Calculated properties

C16H11N3 [P-1] | mTASK | calculated Eg (direct): 2.488 eV
KNa2AgO2 [I4/mmm] | MS0 | formation energy per atom: -1.09 eV atom⁻¹
BaSrO2 [P-6m2] | PBEsol (remark: without LO-TO splitting) | maximum zone-center phonon frequency (no LO-TO splitting): 449 1/cm
ScTiP2 [R-3m] | HSE06 | calculated energy band gap: 0.00 eV
PbGe2Si3N8 [Pm] | r²SCAN | conduction-band effective mass: 0.45 mₑ
Zr2MnZn [P4/mmm] | PET-OMat-S (machine-learned potential) | cell volume per atom: 17.4 A^3/atom
Te2I [C2/m], [001], [010] shear strain component = +2.25% | LC-ωPBE | calculated energy band gap: 5.33 eV; vs expt.: unstrained Te2I (phase not stated): band gap = 0.69 eV (single crystal, thermal gap from conductivity, electrical conductivity vs temperature)
Al4N3P [R3m], at the lattice parameters of Ga4N3P | r²SCAN | electronic DOS in a window of about ±0.2 eV centered on the Fermi energy: 0.071 states/eV per atom